DFT results

Si(100)-(2×1), with one H on each dimer atom, after replacing 5.1 H per nm² by Cl, reaction H(surface) + 1/2 Cl2(g) → Cl(surface) + 1/2 H2(g), 1.18 nm² cell
functional: RPBE//r2SCAN+rVV10
remark: r2SCAN+rVV10 missed its lab check on metals
mean reaction energy (from zero up to this coverage): -1.50 eV

initially bare Cu(110), after adsorbing 22.3 F per nm², reaction HF(g) → F(surface) + 1/2 H2(g), 0.72 nm² cell
functional: RPBE//r2SCAN+rVV10
remark: r2SCAN+rVV10 missed its lab check; a rebuilt layer, which a real surface needn't reach
mean reaction energy (from zero up to this coverage): 0.49 eV